{"compound": "LiCaCoH6", "space_group": "F-43m", "method": "PBEsol", "lowest zone-center optical phonon frequency (negative if imaginary) [cm-1]": 202.4, "direction-averaged optical dielectric constant": 4.606, "directionally averaged long-wavelength refractive index": 2.146, "Δn (ne − no)": 0.000}
{"compound": "CsK2Rb2F5", "space_group": "C2/m", "system": "-2% uniaxial strain along [001]", "method": "PBEsol", "lowest zone-center optical phonon frequency (negative if imaginary) [cm-1]": 49.14, "direction-averaged optical dielectric constant": 2.181, "directionally averaged long-wavelength refractive index": 1.477}
{"compound": "BaAu", "space_group": "P63/mmc", "method": "HSE06", "lowest zone-center optical phonon frequency (negative if imaginary) [cm-1]": 44.24}
{"compound": "Zr4Si2CN", "space_group": "P-3m1", "system": "biaxially strained by -2.25% in the (0001) plane", "method": "HSE06", "lowest zone-center optical phonon frequency (negative if imaginary) [cm-1]": 88.49}